[MACE-MPA-0 (machine-learned potential)] Ac₃Li₂NaSb₃H₃ [R3, no. 146]: G_VRH = 37.26 GPa, E_VRH = 93.28 GPa, highest zone-center phonon frequency of the computed cell = 781.6 cm⁻¹, ΔE_mix vs. P3m1 LiAcSbH and P3m1 NaAcSbH = -1.688 meV atom⁻¹, Poisson's ratio from the Hill-averaged bulk and shear moduli = 0.252, polycrystalline P-wave velocity = 4.031 km/s
[PET-OMat-S (machine-learned potential)] YTiRh2 [P4/mmm]: G_VRH = 46.03 GPa, E_VRH = 123.9 GPa, c11 = 209.5 GPa, c12 = 78.91 GPa, c13 = 103.2 GPa, c33 = 216.1 GPa